According to r2SCAN, B₄MnVW₂(100) in Pmm2, No. 25 (outermost layer WMnB₂, subsurface VWB₂ and, on the other side, outermost layer VWB₂, subsurface WMnB₂) has a mean surface energy of 3.59 J/m² and a mean tensile surface stress averaged over directions of 2.8 N/m.